Computed values

1. adsorbed Ru cluster of size n = 4 on Rh(111), putative global minimum, unreacted with the surface: RPBE (remark: the same calculation in r2SCAN+rVV10 missed its lab check) energy per atom to break the cluster up completely into isolated adatoms on the surface 0.77 eV, reaction energy for cluster(N) → cluster(N−1) + isolated adatom, all adsorbed 1.27 eV, energy per metal atom referenced to the bulk phase of the metal 1.23 eV, Eb = (E_slab + n E_atom − E_cluster/slab)/n 4.75 eV, energy cost of dividing into two surface-bound clusters with 2 and 2 atoms 1.63 eV
2. otherwise H-covered Si(001)-2×1, band of the Si-B stretch of BH2 bonded to Ge and Si (mixed with the skeletal bend at Ge bonded to B and two Si; motion of the slab's own bonds; one mode per cell) at the reacting site after the step BH3(g) → BH2* + H* (at the two atoms of one dimer (bare Si and bare Ge)), 2.4 nm² cell: PBEsol (remark: the product may have lower forms) mean bond distance of the stretching bonds 2.069 Å
3. gallium mononitride (GaN) (space group P6₃mc), wurtzite, uniaxial tension along [10-11], all other stress components relaxed: r2SCAN shortest interatomic distance d(Ga–N) at the highest stress for pairs that were neighbours before straining 1.92 Å, d_max(Ga–N) at peak stress over pairs that are neighbors at zero strain 2.23 Å
4. elemental tantalum (Ta) (space group Im-3m), isolated 1.17 nm thick (110) slab, slab of 5 atomic layers, ordered N adlayer (6.5 atoms/nm²) on the top surface: PBEsol on rescaled r²SCAN geometries density of states at the Fermi energy per conductor atom 1.23 states/(eV atom)
5. As substituting for Si at the coincidence interface of C54 TiSi2(001) with Si-terminated 3C-SiC(111), one solute atom in 0.59 nm², cells matched 3:7 at the surfaces, in-plane twist 10.7°, SiC strains 1.6% and 1%, abc setting ordered shortest to longest: r2SCAN (remark: this method missed its lab check; an idealized interface, with no sites tried inside the SiC) Rice-Wang embrittlement energy per solute atom, signed negative for embrittlers and positive for cohesion enhancers, solute ending up on the TiSi₂ fracture surface -0.77 eV, solute effect on work of separation, ΔW_sep per unit area, solute on the TiSi₂ cleavage surface -0.21 J m⁻²
6. one Al atom on free-standing graphene with a divacancy rebuilt as three pentagons and three heptagons: r²SCAN+rVV10 (remark: not checked against measurements) permeation barrier across the sheet, referenced to the landing site 3.98 eV
7. amorphous SiO2, one Ar atom, at one cell's lowest site, centred 3.28 Å from the nearest atom of the undisturbed glass, closest contact Ar to O 3.30 Å: rev-vdW-DF2 on r²SCAN+rVV10 geometries (remark: not checked against measurements; a learned potential made the glass) solution energy (relative to the free gas, negative if bound) -0.25 eV
8. decomposition of adsorbed Mo(NH₃)Cl₄ to adsorbed MoCl₄ and NH₃ over the Mo/N-terminated (001) surface of β-Mo₂N: harmonic transition-state theory on optB88-vdW//rev-vdW-DF2 (remark: the same calculation in rev-vdW-DF2 missed its lab check on barriers; the program warned about an electronic state; only an estimate, as no saddle converged) log10 of the backward rate constant in site⁻¹ s⁻¹ at 300 °C and unit coverages 1.9